cubic CrFeSi(110) [F-43m] (5.6 Å thick film) was studied in GGA-PBEsol, where its calculated Eg equals 0.00 eV.
Within HISS, a thin film exposing the (100) face of CaBi2F8 (~8 Å thick, indexed on the ordered crystal's axes, outermost F replaced by H) is found to have a calculated Eg of 4.35 eV.
monoclinic K2Al2SeSTe2 [C2] was studied in HSE, where its calculated Eg equals 3.54 eV.
Within r²SCAN, hexagonal Hf3N(11-20) [P6_322] (11.0 Å thick film) is found to have a calculated Eg of 0.00 eV.
The (110) surface of ScPt2In [Fm-3m] (11.5 Å film) was studied in vdW-DF3-opt1, where its calculated Eg equals 0.00 eV.
Within HSE, tetragonal Ti2Co2In [P4/mbm] is found to have a calculated Eg of 0.00 eV.
Within HSE, triclinic Ag4Cd2Si2SeSTe6 [P1] is found to have a calculated Eg of 1.02 eV.
Within HSE, SnTe [Pnma] is found to have a calculated Eg of 0.31 eV. Measurements on SnTe (NaCl type, Fm-3m) find a band gap of 0.3 eV.
orthorhombic CaMg3CuSe5 [Imm2] was studied in HSE, where its calculated Eg equals 0.00 eV.
Within HSE, orthorhombic Au5Ag(010) [Cmmm] (12.4 Å thick film) is found to have a calculated Eg of 0.00 eV.
Within SOGGA, tetragonal K2MgSnTe4(100) [I-42m] (12.8 Å thick film) is found to have a calculated Eg of 1.20 eV.
Within r²SCAN+SOC, monoclinic Pd2Au3CuSn6 [C2/m] is found to have a calculated Eg of 0.00 eV.